Calculated properties

DD-PBE0 run on Ag3TlZrS4 [P-43m], +0.5% biaxial strain in the (001) plane finished: calculated electronic band gap = 3.1 eV
MN12-SX run on antifluorite Mg2Ge [Fm-3m], uniaxially strained by +2% along [001] finished: calculated electronic band gap = 0.7 eV [observed: unstrained Mg2Ge (antifluorite, Fm-3m): band gap 0.54 eV (298 K, indirect)]
optB88-vdW run on rhombohedral AlW6Mo [R-3m] finished: calculated electronic band gap = 0.0 eV
DFT (PBEsol) run on rhombohedral ordered Mn3Si1.5Ge0.5 [R3m], 3 GPa finished: calculated electronic band gap = 0.0 eV